With PBE, we obtain for GaAl2N3 (Cm) (+1% biaxial strain in the (001) plane) a hole effective mass mh* harmonically averaged over directions of 0.617 m_0, an E_strain of 2.410 meV/atom and a mean in-plane stress (negative in compression) of 3.575 GPa.

Calculations on monoclinic YScSi2O7 (C2/m, no. 12) (C2 site ordering, fraction of unlike pairs = 67%) with r2SCAN (remark: doubtful) yield a hole effective mass mh* harmonically averaged over directions of 2.402 m_0.

Calculations on ZrGe2S2O4 (P1) with r2SCAN yield a hole effective mass mh* harmonically averaged over directions of 1.743 m_0.

Calculations on monoclinic GeSi5N8 (Pm, no. 6) with rev-vdW-DF2 yield a hole effective mass mh* harmonically averaged over directions of 1.048 m_0.

With GLLB-SC, we obtain for trigonal CdZnTe2 (P3m1, no. 156) a hole effective mass mh* harmonically averaged over directions of 0.235 m_0.

Calculations on tetragonal CaLaAlO4 (I4mm, no. 107) with PBE yield a hole effective mass mh* harmonically averaged over directions of 1.401 m_0.

Calculations on BaLaGaO4 (I4mm) with PBE yield a hole effective mass mh* harmonically averaged over directions of 1.614 m_0, a G_VRH of 52.15 GPa, an isotropic Young's modulus in the Voigt–Reuss–Hill (VRH) scheme of 135.6 GPa, a c11 of 193.1 GPa and a c12 of 78.06 GPa.

With rSCAN, we obtain for cubic CsTlCl3 (Fm-3m, no. 225) (+1% strain applied along the [110] axis) (remark: doubtful) a hole effective mass mh* harmonically averaged over directions of 0.610 m_0.

With PBE+D3(BJ), we obtain for monoclinic Sn2SSe3 (C2/m, no. 12) (+2% biaxial strain in (100), no Poisson relaxation) (remark: doubtful) a hole effective mass mh* harmonically averaged over directions of 0.553 m_0.

With r2SCAN+D3(BJ), we obtain for triclinic H2SeO3 (P1, no. 1) (remark: doubtful) a hole effective mass mh* harmonically averaged over directions of 2.631 m_0.

Calculations on Si2GeO6 (C2) with PBEsol (remark: doubtful) yield a hole effective mass mh* harmonically averaged over directions of 3.368 m_0.

Calculations on anatase TiO2 (I41/amd) (+0.8% biaxial strain in the (100) plane) with LDA+U yield a hole effective mass mh* harmonically averaged over directions of 1.450 m_0. Experimentally, unstrained TiO2 (anatase, I41/amd) has a hole mass of 0.8 m_e (298 K).

Calculations on tetragonal CaAu2O4 (I41/a, no. 88) with PBEsol (remark: doubtful) yield a hole effective mass mh* harmonically averaged over directions of 1.897 m_0.

Calculations on orthorhombic TaNbO5 (Pmn21, no. 31) ((001) plane strained biaxially by -3%) with PBEsol yield a hole effective mass mh* harmonically averaged over directions of 2.148 m_0, an E_strain of 27.02 meV/atom and a mean in-plane stress (negative in compression) of -11.02 GPa.

With GFN1-xTB (tight binding), we obtain for monoclinic SnSi4C5 (Cm, no. 8) (-0.5% strain applied along the [010] axis) (remark: doubtful) a hole effective mass mh* harmonically averaged over directions of 0.917 m_0.

With GLLB-SC, we obtain for monoclinic Cd3ZnSe2Te2 (Cm, no. 8) (uniaxial [001] strain of -3%, laterally clamped) a hole effective mass mh* harmonically averaged over directions of 0.245 m_0.